Q: What does B3LYP-D4/C-PCM give for the fifth transition state in the aqueous cleavage of the Si-N bond of Si(NH2)2F-NHSiH3 (a cluster model of silicon nitride) by water (4 further explicit waters, in pure water, associative path; at this point: H transfer)?
A: The length of the Si–N bond to the leaving group is 2.012 Å and the imag. freq. (abs. value) is 672 cm⁻¹.

Task: estimate the r²SCAN+rVV10 result for the reaction Zr(NMe2)4 → C8H23N4Zr* + H* (by C-H scission; Zr(NMe2)4 = tetrakis(dimethylamido)zirconium) at a full inhibitor layer of acetic acid (bound by AcOH → C2H3O2* + ½ H2; 6.7 per nm²) on clean (111) surface of copper (lateral cell area: 1.48 nm²) (remark: not checked against measurements; the inhibitors move aside, over an unknown barrier).
Answer: reaction energy from the separated reactants to the adsorbed products -0.32 eV

Q: What does rev-vdW-DF2//r²SCAN+rVV10 give for the reaction 1/2 O2(g) → O(surface) on bare 2×1-reconstructed diamond(100), dimers symmetric, following oxygen adsorption to 23.7 × 10¹⁴ cm⁻² (lateral cell area of 1.01 nm²) (remark: r2SCAN+rVV10 missed its lab check on metals; a rebuilt layer, which a real surface needn't reach; r2SCAN+rVV10's magnetism here may be an artefact)?
A: The mean energy change of the reaction on going from zero to this coverage is -2.48 eV and the mean ΔE_rxn from 15.8 nm⁻² up to this coverage is -1.59 eV.

Q: What does r²SCAN+rVV10 give for one Ru atom on suspended graphene with a hexa-vacancy comprising one hexagonal ring (at its adsorption site) (remark: this method missed its lab check)?
A: The magnitude of z relative to the sheet midplane is 0.00 Å.

Q: What does DFT-r2SCAN give for zinc-blende SiC (3C, F-43m) containing 4.5×10²⁰ As atoms/cm³ in place of 0.926% of the Si atoms (periodic neutral impurities, r2SCAN lattice of the undoped host, spin-orbit coupling neglected) (remark: not checked against measurements)?
A: The rigid-band EF − E_CBM of the pure host at equal electron concentration is 0.305 eV and the density of states at the Fermi energy for a rigid-band model of the pristine host with equal electron density is 2.3e+21 per eV per cm³.

Q: What does HSE06 on r²SCAN+rVV10 geometries give for P42/nmc-phase ZrO2 whose cation sites are 6.25% Sb and whose O sites are 1.56% vacant, the vacancies compensating the dopant (fully relaxed, single Zr30Sb2O63 SQS) (remark: the same calculation in r2SCAN+rVV10 missed its lab check)?
A: The E − E_Pca2_1 is 4.9 meV per formula unit.

Task: estimate the ωB97M-V//PBE0-D3(BJ) result for the gas-phase reaction Fe(CO)4(SMe2) → Fe(CO)4 + Me2S (remark: this method missed its lab check; unsure, as CCSD(T) disagrees; a ground state's spin is unsure).
Answer: bond dissociation enthalpy at 298 K 106.0 kJ mol⁻¹, Gibbs free energy of reaction at 298 K and 1 bar 48 kJ mol⁻¹, Gibbs free energy of reaction at 500 K and 1 bar 8 kJ mol⁻¹ and Gibbs free energy of reaction at 700 K and 1 bar -32 kJ mol⁻¹

Task: estimate the rev-vdW-DF2 result for the reaction IrCp(CO)2(g) + 5 O2(g) → Ir(s) + 5 CO2(g) + 2 CO(g) + 5/2 H2(g) (remark: this method missed its lab check, putting depositions too far uphill).
Answer: electronic energy change of the reaction, ΔE -19.17 eV, reaction Gibbs energy at 200 °C with all gaseous species at partial pressures of 1 bar -21.52 eV, reaction Gibbs energy at 300 °C with all gaseous species at partial pressures of 1 bar -21.93 eV and reaction Gibbs energy at 400 °C with all gaseous species at partial pressures of 1 bar -22.35 eV

Q: What does r²SCAN+rVV10 give for O3 on the chlorinated monoclinic HfO2 (-111) surface (Cl: 2.3 terminal, 6.9 bridging per nm²) (coverage 0.76 per nm², reacted: split into O2Cl (with Cl from the surface, unbound) and O (on Hf), 1 O-O bond opened) (remark: not checked against measurements; other products may be lower)?
A: The reactive adsorption energy relative to the gas-phase molecule (negative = exothermic) is -0.48 eV.

Task: estimate the r²SCAN+rVV10//rev-vdW-DF2 result for the reaction Mo(EtCp)* + O* → Mo(cyclo[C(CH2CH2)CHCHCHCH])* + OH* on Mo(110) (remark: the same calculation in rev-vdW-DF2 missed its lab check).
Answer: activation energy relative to the separately adsorbed reactants 1.94 eV

Task: estimate the r²SCAN+rVV10 result for Si-doped wurtzite Al0.75Sc0.25N with Si on 6.25% of cation sites and charge-compensating vacancies on 2.08% of cation sites (fully relaxed, single Al32Sc12Si3N48 SQS).
Answer: average Born effective charge of N perpendicular to the c axis -2.70 e and average Born effective charge of N along the c axis -2.85 e

Task: estimate the DD-RSH-CAM result for interstitial molybdenum in CuAu-I GaAlAs2 (atomically ordered alloy) (remark: a lower state may be missing; this method missed its lab check on levels).
Answer: PL band width W(300 K) for electron capture by the +1 state 0.22 eV

Q: What does r²SCAN-D4//ωB97X-D3(BJ) give for the WFCl3 + F⁺ + 2e⁻ channel in the electron ionization of gas-phase WF2Cl3 (remark: not checked against measurements)?
A: The thermochemical onset at 0 K is 22.33 eV.

Task: estimate the ωB97M-V/SMD//B3LYP-D4 result for the reaction in which HF cleaves the Zr–N bond of ZrF3-NHZr(OH)3, a model fragment of an oxidised zirconium nitride surface, in an aqueous medium (microsolvated by 3 extra waters, 1 mol/L etchant, metal binds the entering ligand first) (remark: this method missed its lab check; includes the metal's uptake of water; the metal may hold too few waters; forms with a further bridge, which can be much lower, were left out).
Answer: G(reactant complex) − G(separated reactants) at 25 °C -152.6 kJ mol⁻¹, G(TS1) − G(separated reactants) for Zr–F formation at 25 °C -127.3 kJ mol⁻¹, relative free energy of the pre-cleavage intermediate carrying a new non-aqua ligand on the metal (25 °C, sum of isolated reactants set to zero) -215.3 kJ mol⁻¹, ΔG‡(TS2) with respect to the separated reactants for Zr–N bond scission at 25 °C -154.4 kJ mol⁻¹ and G(product complex) − G(separated reactants) at 25 °C -247.6 kJ mol⁻¹

Task: estimate the r²SCAN+rVV10 result for HfCl4 adsorbed on a full inhibitor layer of (dimethylamino)trimethylsilane (bound by SiMe3(NMe2) → SiC5H14N* + ½ H2; 0.9 per nm²) on clean NiSi(010) (Pnma setting, b the shortest axis) (lateral cell area: 1.13 nm²) (remark: not checked against measurements; the slab has a lower form).
Answer: molecular E_ads, negative for exothermic adsorption -1.75 eV

Task: estimate the DFT-HSE06 result for interstitial molecular O2 in amorphous gallium zinc oxide (Ga:Zn = 1:1) (site: beside a void, species at charge 0: triplet O2, metal bonds: Zn at 2.46 Å for one O, none for the other O) (remark: a learned potential made the glass; not checked against measurements, and a related check on crystals missed; one site in one model).
Answer: transition level ε(0/2-) measured down from the CBM 0.81 eV, transition level ε(0/-) measured down from the CBM 0.66 eV and transition level ε(-/2-) measured down from the CBM 0.96 eV

Task: estimate the r²SCAN+rVV10 result for W_3 on clean Ta-terminated θ-TaN(0001) (most stable structure located, not reacted with the substrate) (remark: this method missed its lab check; the program warned about an electronic state; the slab's magnetism may be an artefact).
Answer: cluster binding energy per atom vs. separated adatoms on the surface (positive = bound) 0.50 eV, energy to remove one atom from the cluster as an isolated adatom 0.66 eV, E_f/atom, referenced to the bulk metal 1.37 eV and average binding energy per atom of the supported cluster, free-atom reference (positive = bound) 6.98 eV

Q: What does r²SCAN+rVV10 give for charge-compensated Y/Ge co-doped polar orthorhombic Hf0.5Zr0.5O2 (Pca2_1) with Y on 6.25% and Ge on 3.12% of cation sites and vacancies on 1.56% of O sites (no applied stress, Zr15Hf14Y2GeO63 quasirandom supercell (one configuration), homogeneous reversal via polar-spacer layer interchange)?
A: The volume per cation site (TS) is 33.90 Å^3 and the calculated bandgap energy (at the transition state) is 4.14 eV.

Task: estimate the DD-PBE0 result for N occupying the oxygen site in underdense a-InGaZnO4 (ρ = 5.53 g cm⁻³) (at an O site originally bonded to Ga at 1.88 Å, Zn at 1.99 Å, Ga at 2.02 Å, In at 2.31 Å) (remark: a learned potential made the glass; not checked against measurements, and a related check on crystals missed; a single hole may be bound too weakly; one site in one model).
Answer: effective correlation energy U -1.19 eV

Q: What does r²SCAN-D4/SMD//B3LYP-D4 give for the aqueous cleavage of the Si-O bond of SiF2-O in the ring SiF2O(SiH2O)3 (a cluster model of SiO2) by OH⁻ (extra explicit waters: 3, etchant: 1 M, mechanism: associative) (remark: this method missed its lab check; the change with temperature is unreliable)?
A: The common logarithm of the transition-state theory (TST) rate per bond per second in 1 molar etchant at 80 °C is 4.6.

Task: estimate the PBE0-D3(BJ) on r²SCAN+rVV10 geometries result for the reaction Si-N + H2S → Si-SH + H-N of one molecule with one Si-N bond in hydrogenated amorphous silicon carbon nitride (SiCN:H) with 39 at.% H (model composition Si36N22C28H54) (minimum over the sampled bonds of this type) (remark: barely checked against measurements; the glass is a bond-switching model; probably about 0.2 eV too low, to judge by coupled cluster on molecules; not counting bonds whose product is barely a minimum; the attacked bond doesn't fully break; a higher saddle may lie on the way).
Answer: barrier height ΔE‡ relative to the infinitely separated molecule and glass 0.06 eV

Q: What does DD-PBE0 give for interstitial O in amorphous In-Ga-Zn oxide (In:Ga:Zn = 1:1:2) (mean over sites) (remark: a learned potential made the glass; not checked against measurements, and a related check on crystals missed)?
A: The transition level ε(0/2-) measured down from the CBM is 1.46 eV and the transition level ε(0/2-) measured from the VBM is 2.02 eV.

Q: What does PBEsol on HSE06 geometries give for substitutional chromium in c-elemental silicon (charge 0, spin 1, about Td symmetry, nucleus: Si with 3 Si at 2.35 Å and 1 Cr at 2.44 Å, 2.44 Å from the atom with the most spin, mean of 4 alike) (remark: may be spin-contaminated; the isotropic part lacks core polarization)?
A: The isotropic ²⁹Si hyperfine parameter A_iso is 52.7 MHz and the anisotropic ²⁹Si hyperfine constant b (A∥ = a + 2b) is 5.60 MHz.

Q: What does one-shot HSE06 on r²SCAN+rVV10 orbitals and geometries give for an unsupported 6-cation-layer (010) slab cleaved from ferroelectric o-Hf0.5Zr0.5O2 (Pca21) (c as the polar axis, Hf layers alternating with Zr layers, each surface carrying 1 adsorbed H2O per 27 Å²) (remark: not checked against measurements; sensitive to the arrangement of H; the k-mesh can miss a band edge)?
A: The bulk-referenced electron affinity (average of the two surfaces) is 1.83 eV.